Calculated properties

* a-SiO2 surface at a coverage of 4.1 OH/nm², band of the Si-O stretch of OH bonded to Hf and Si (one mode per cell) at the reacting site before the step (O)2HfCl2* + H2O → (O)2HfCl(OH)* + HCl (earlier: HfCl4 binds at O-H and loses Cl as HCl, then the grafted group loses Cl as HCl to another O-H), cell area 1.5 nm²: rev-vdW-DF2 (remark: not checked against measurements; one small patch, and a learned potential made the glass) infrared band strength per cell for out-of-plane polarisation 35 km/mol